Computed values

P/Ru(10-15) (stepped surface), phosphorus in the energetically favored site, area density 1.0 nm⁻² / rev-vdW-DF2 / height of P above the clean surface's top atoms 0.35 Å / distance from P to the nearest Ru 2.36 Å / Bader charge of P -0.24 e